DFT results

Compound  Case  Theory  Remark  Result
the aqueous cleavage of the Si-O bond of SiF3-OSi(OH)3 (a cluster model of SiO2) by H3PO4 with H3O⁺  3 further explicit waters, etchant at 1 mol/L, its parts already together, associative path  ωB97M-V/SMD//B3LYP-D4  this method missed its lab check  Δ‡G at 25 °C (greatest increase from the reactants or any preceding local minimum) 50.4 kJ mol⁻¹; log₁₀(k_TST/s⁻¹) per bond (25 °C, [preassociated etchant] = 1 M) 4.0
one H2 molecule on free-standing monolayer 1H-MoS2 with two S vacancies, one in each face and as close as they can be  -  RPBE-D3(0) on r2SCAN+rVV10 geometries  r2SCAN+rVV10 missed its lab check on the few such cases measured; the molecule can also react with the sheet  physisorption energy (negative if bound) -0.084 eV
monolayer α-In2Se3 (tetrahedral side up) sliding over monolayer α-In2Se3 (tetrahedral side down) from the AbBcA BaCcB to the AbBcA CbAaC configuration  vertical pressure P_z = 0.5 GPa, site labels in bottom-up order, uppercase anions  optB86b-vdW  the same calculation in r2SCAN+rVV10 missed its lab check; a layer's own planes slip at some shifts, so it may keep its form only by symmetry; sensitive to the choice of valence shells  Frenkel–Kontorova width of a shear-type domain wall 2.85 nm
F in place of O at the 180° domain wall on (100) in polar orthorhombic (Pca21) HfO2  with the tetragonal pattern reversed and the polar layers in register, charge +1, defect at (0.25, 0.75, 0.25) of the non-polar parent's cell, 3-fold O site, one defect per 51 Å² of wall, wall moving with oxygen crossing the cation plane  HSE06 on r2SCAN+rVV10 geometries  not checked against measurements  DW migration barrier, defect-free, same wall area 0.097 eV